Calculated properties

Crystal & Space group & Case & Method & Remark & Formation energy [eV] \\
\hline
TaNb14Ir & Cmmm & neutral Nb vacancy (site 6 of 6), 32-atom cell, from the pure elements & r2SCAN & - & 3.14 \\
HMnNiO$_{3}$ & Cmc2$_{1}$ & neutral vacancy on the Mn sublattice, 24-atom cell, from the pure elements & r2SCAN & - & 6.22 \\
FePd$_{5}$Sb & P4/mmm & neutral Fe-on-Pd antisite (10-fold site), 28-atom cell, from the pure elements & MACE-MPA-0 (machine-learned potential) & - & 0.80 \\
MgBi$_{2}$Te$_{4}$ & R-3m & neutral Te-on-Bi antisite, 28-atom cell, from the pure elements & r²SCAN+D3(BJ)-ATM & doubtful: it includes the strain energy of another functional's geometry & 1.61 \\
MgY3Ag4 & P4/mmm & neutral Ag vacancy, 32-atom cell, from the pure elements & PBEsol & - & 1.21 \\
Ba$_{3}$Zn$_{4}$Ga$_{2}$ & C2/m & neutral vacancy on the Zn sublattice (next to 2 Ga and 1 Zn), 27-atom cell, from the pure elements & PET-OMat-S (machine-learned potential) & - & 0.72 \\
Ga$_{2}$Al$_{2}$P$_{3}$As & P1 & neutral As-on-P antisite (site 5 of 6), 32-atom cell, from the pure elements & MACE-MPA-0 (machine-learned potential) & - & 0.28 \\
MgV4GaC2 & P-6m2 & neutral Ga-on-Mg antisite, 32-atom cell, from the pure elements & HSE06 & doubtful: it includes the strain energy of another functional's geometry & -1.26 \\
MgMnSe2O8 & I-4m2 & neutral Mg-on-Se antisite (site 2 of 2), 36-atom cell, from the pure elements & HSE06 & doubtful: it includes the strain energy of another functional's geometry & 0.80 \\
BaLaNiBiO$_{6}$ & Cm & neutral Bi-on-La antisite, 40-atom cell, from the pure elements & r²SCAN+SOC & - & 6.78 \\
CuIn$_{2}$ & I4$_{1}$/acd & neutral vacancy on the In sublattice (11-fold site), 24-atom cell, Cu-rich & r²SCAN+D3(BJ) & - & 1.16 \\
Pd3Al & P4/mbm & neutral Pd vacancy (13-fold site), 32-atom cell, Pd-rich & PET-MAD-S 1.6 (machine-learned potential) & - & 1.60 \\
IrPdCuGa & F-43m & neutral Cu-on-Ga antisite, 32-atom cell, from the pure elements & PET-OMat-S (machine-learned potential) & - & 1.64 \\
WRu$_{2}$Zn & Fm-3m & neutral vacancy on the W sublattice, 32-atom cell, from the pure elements & HSE06 & doubtful: it includes the strain energy of another functional's geometry & 5.04 \\
Au$_{2}$Cu$_{4}$Sn$_{5}$Bi & P3m1 & neutral vacancy on the Sn sublattice (site 3 of 5), 36-atom cell, from the pure elements & HSE06 & doubtful: it includes the strain energy of another functional's geometry & 1.19 \\
Ba2MgAg3Sn4 & P-4m2 & neutral Ag vacancy (5-fold site), 30-atom cell, from the pure elements & PET-MAD-S 1.6 (machine-learned potential) & - & 0.66 \\
TeAsI & C2/m & neutral As vacancy, 36-atom cell, from the pure elements & SevenNet-0+D3(BJ) (machine-learned potential) & - & 0.56 \\
RuIr$_{3}$ & C2/m & neutral Ru-on-Ir antisite (site 3 of 3), 32-atom cell, Ir-rich & PBEsol & - & 0.11 \\
HfSe & P63/mmc & neutral Se vacancy, 36-atom cell, Se-rich & r²SCAN+SOC & doubtful: it includes the strain energy of another functional's geometry & 3.95 \\
Cs$_{2}$RbInI$_{4}$ & P2/m & neutral vacancy on the In sublattice, 32-atom cell, from the pure elements & PBEsol & - & 1.11 \\
Mg$_{12}$PtIn$_{3}$ & P4/mmm & neutral Pt interstitial, 32-atom cell, from the pure elements & AM05 & doubtful: it includes the strain energy of another functional's geometry & -0.35 \\
SRO (SrRuO$_{3}$) & C222$_{1}$ & neutral vacancy on the Sr sublattice (5-fold site), 40-atom cell, from the pure elements & SevenNet-l3i5 (machine-learned potential) & - & 5.13 \\
Ga3AlP2Sb2 & P3m1 & neutral Sb vacancy (next to 3 Al and 1 Ga), 32-atom cell, from the pure elements & PET-OMat-S (machine-learned potential) & - & 2.33 \\
Hf$_{2}$WCr$_{3}$ & R-3m & neutral Cr-on-Hf antisite, 24-atom cell, from the pure elements & PBEsol & - & 1.90 \\